DFT results

We ran r2SCAN on Ca2Au2PSb (P3m1) (remark: without LO-TO splitting) and found that its maximum zone-center phonon frequency (no LO-TO splitting) is 200 1/cm.
We ran HSE06 on AlP (P4_2/mnm, no. 136) (with the lattice vectors of AlAs) and found that its calculated Eg is 2.4 eV. Experimentally, unstrained AlP (F-43m) has a band gap of 2.5 eV (300 K).
When MgSnSi2Sb4 (I-4, no. 82) is calculated with HSE06, the calculated Eg is 0.0 eV.
When Rh (R-3m) is calculated with HSE06, the density of electronic states g(E) within roughly 0.2 eV on either side of the Fermi level is 0.963 states/eV per atom and the Fermi-surface average of vF is 5.681 10⁵ m/s.